Computed values

beta-tungsten silicide, uniaxial strain ε = +1% along [0001] by r²SCAN -> photon energy at which the absorption coefficient reaches 10 μm⁻¹ 1.259 eV, reflectivity at 589 nm 55.90 %, n at 589 nm 6.031, extinction coefficient κ (λ = 589 nm) 2.295, n at 193 nm 2.525, extinction coefficient κ (λ = 193 nm) 3.497; vs observed: unstrained WSi2 (C11b, I4/mmm): refractive index = 3.793 (single crystal, at 400 nm, in the basal plane, reflectivity and ellipsometry)